| Compound | Symmetry | System | Theory | Remark | Result | experiment |
|---|---|---|---|---|---|---|
| ScSeCl | Pmmn, orthorhombic | two-dimensional (2D) nanosheet, 1L | HISS | - | ionization energy 6.94 eV | - |
| intermetallic CrPd₃Au | C2/c, monoclinic | - | r2SCAN meta-GGA | not the ground state | net magnetization 0.78 μ_B/atom | - |
| TaRuSi (tantalum ruthenium silicide) | P2₁/m, monoclinic | (010)-oriented surface, 7.4 Å thin film | vdW-DF2 | - | calculated E_gap 0.00 eV | bulk TaRuSi (oI36, Ima2): band gap = 0 eV (a metal, no gap) |
| VW₂B₂ (vanadium tungsten boride) | P4/mbm, tetragonal | - | r2SCAN meta-GGA | - | lattice parameter a 5.873 angstrom; unit-cell parameter c 3.135 angstrom | - |
| Zr2AuAg | P4mm | neutral C interstitial, 32-atom cell | HSE06 hybrid DFT | - | average DOS within approximately ±0.4 eV of the Fermi level 0.431 states/eV per atom | - |
| AgCuHgSiS4 | I-4 | (100) surface, 13.8 Å film | r2SCAN meta-GGA | - | surface energy σ 0.65 J/m^2 | - |
| Sc₂C (scandium carbide) | P3̄m1, trigonal | (112̄0)-oriented surface, 8.2 Å thin film | HSE06 hybrid DFT | - | average DOS within approximately ±0.2 eV of the Fermi level 0.450 states/eV per atom | - |
| RbFe₂Te₃ (rubidium iron telluride) | Cmcm, orthorhombic | neutral Te-on-Fe antisite, 24-atom supercell | DFT-LDA | - | average DOS within approximately ±0.4 eV of the Fermi level 0.712 states/eV per atom; spin polarisation near the Fermi level -8.79 %; total spin moment per cell 2.373 μ_B; largest on-site spin moment 2.592 μ_B | - |
| Zr₃S₂Se₄ | C2/m, monoclinic | two-dimensional (2D) nanosheet, 1L | TM | doubtful: it includes the strain energy of another functional's geometry | formation enthalpy -1.44 eV atom⁻¹ | - |
| SrPd2Al | Pmmn | (010) surface, 13.8 Å film | r2SCAN meta-GGA | - | surface energy σ 1.14 J/m^2 | - |
| intermetallic U₂Ru₂Sn | P4/mbm, tetragonal | - | HSE06 hybrid DFT | - | calculated E_gap 0.00 eV | - |
| Mg₂ZnBN₃ | P6₃/mmc, hexagonal | Li substituting for Zn, 1 of 6 replaced | DFT (PBEsol) | - | substitution energy 0.35 eV | - |
| PbF₃ (lead fluoride) | Fm3̄m, cubic | - | DFT (PBEsol) | - | hole effective mass mh* harmonically averaged over directions 0.871 m_0; polycrystalline shear modulus in the Voigt-Reuss-Hill approximation 14.96 GPa; E_Hill 40.87 GPa; elastic stiffness coefficient c11 132.9 GPa; elastic stiffness coefficient c12 9.63 GPa; elastic stiffness coefficient c44 2.37 GPa | - |
| Cd₆Te₅Se | Cm, monoclinic | - | r2SCAN meta-GGA | - | electron band mass 0.09 m_0 | - |
| intermetallic Pt₄In | I4/m, tetragonal | - | PET-OMAD-S (machine-learned potential) | - | polycrystalline shear modulus in the Voigt-Reuss-Hill approximation 47.58 GPa; E_Hill 132.8 GPa; elastic stiffness coefficient c11 275.4 GPa; elastic stiffness coefficient c12 185.4 GPa; elastic stiffness coefficient c13 183.6 GPa; elastic stiffness coefficient c33 254.3 GPa | - |
| Pd₂InSb (palladium indium antimonide) | P2₁/c, monoclinic | - | r2SCAN meta-GGA | - | average DOS within approximately ±0.4 eV of the Fermi level 0.284 states/eV per atom | - |
| intermetallic VPd₉Al₂ | P4/mmm, tetragonal | - | DFT (PBEsol) | - | average DOS within approximately ±0.4 eV of the Fermi level 0.666 states/eV per atom | - |
| intermetallic Ti₂Cr (101) | I4/mmm, tetragonal | 8.7 Å thin film | r2SCAN+rVV10 | - | surface energy σ 2.75 J/m^2 | - |
| NbSi₇N₈O₄ | P1, triclinic | far configuration | BEEF-vdW | doubtful: it includes the strain energy of another functional's geometry | pair interaction energy (negative = attractive) -0.431 eV | - |
| B2 CoFe | - | Au substituting for Fe, 1 of 16 replaced | DFT (PBEsol) | - | lattice parameter a 2.818 angstrom; average nearest-neighbor distance at the 8-coordinate dopant site 2.547 angstrom; relative change in mean atomic volume 1.720 % | - |
| intermetallic Zr₆CoRu₃Sn₆ | P6̄, hexagonal | - | r2SCAN meta-GGA | - | atomic volume 19.9 A^3/atom | - |
| Hf₂TaSe₃Te₃ | P3m1, trigonal | neutral Ta-on-Hf antisite (next to 6 Te), 36 atoms per supercell, pure elements as reference | r2SCAN+D3(BJ) | - | defect formation enthalpy ΔHf 1.60 eV | - |
| intermetallic La₄Sc (110) | I4/mmm, tetragonal | 7.7 Å thin film | r2SCAN+SOC | - | average DOS within approximately ±0.2 eV of the Fermi level 1.788 states/eV per atom | - |
| CaZnSi | P63/mmc | (11-20) surface, 10.4 Å film | DFT-LDA | - | electron work function 3.70 eV | - |
| Au2Cu | - | (001) film, about 11 Å thick | DFT-LDA | - | electron work function 5.40 eV | - |
| MgHg3Se2Te2 | Pmm2 | Al substituting for Hg (next to 2 Se and 2 Te), 1 in 12 | r2SCAN+D4+SOC | doubtful: it includes the strain energy of another functional's geometry | substitution energy -0.55 eV | - |
| IrCu | P4/nmm | (001) surface, 14.0 Å film | r2SCAN meta-GGA | - | electron work function 5.72 eV | - |
| Li2TiF6 | P-31m | neutral Li vacancy, 27-atom cell, from the pure elements | SevenNet-l3i5 (machine-learned potential) | - | defect formation enthalpy ΔHf 6.25 eV | - |
| phi-AgIn2 | I4/mcm | (100) surface, 10.2 Å film | DFT (PBEsol) | - | calculated E_gap 0.00 eV | bulk AgIn2 (C16, I4/mcm): band gap = 0 eV (a metal, no gap) |
| ordered InP₀.₆₂₅Sb₀.₃₇₅ | Pm, monoclinic | As substituting for Sb (site 1 of 3), 1 of 6 replaced | DFT (PBEsol) | - | substitution energy -0.49 eV | - |
| intermetallic ZrGa₂Al₃ | - | (001) thin film, slab thickness of about 12 Å, indexed in the ordered cell, Al atoms nearest the surface replaced with In | r2SCAN meta-GGA | - | average DOS within approximately ±0.2 eV of the Fermi level 0.314 states/eV per atom | - |
| AuTlBr4 | C2/m | sheet, 4 layers | HSE06 hybrid DFT | - | calculated minimum direct band gap 1.736 eV | - |